Computed values

Li2Ba2AsBi in #187; r2SCAN meta-GGA; hole effective mass (harmonic mean over directions) 0.271 m_0